| formula | symmetry | case | theory | remark | result |
|---|---|---|---|---|---|
| SrPbHf2O6 | Amm2, no. 38 | on the lattice of CaPbHf2O6 | mBJ | - | calculated smallest direct gap 4.577 eV |
| HfSn3Se8 | I-42m, no. 121 | - | DFT (PBEsol) | - | energy of formation -0.42 eV/atom |
| Li4H3O3I | P21/m, no. 11 | - | MACE-MPA-0 (machine-learned potential) | - | energy of formation -1.65 eV/atom |
| vanadium trichloride | R-3, no. 148 | - | hybrid DFT (HSE06) | not the ground state | largest spin moment on one atom 1.796 μB |
| ScInGa2O6 | P-3m1, no. 164 | - | DFT (PBEsol) | - | hole mass (harmonic mean over directions) 2.184 m_e |
| PSN | Amm2, no. 38 | - | DFT (PBEsol) | - | volume 13.7 Å³/atom |
| TiAg3 | Pm-3m, no. 221 | - | SevenNet-0 (machine-learned potential) | - | energy of formation 0.08 eV/atom |
| Si2CN4 | Aea2, no. 41 | -2% biaxial strain in the (001) plane | GFN1-xTB (tight binding) | - | volume 14.0 Å³/atom |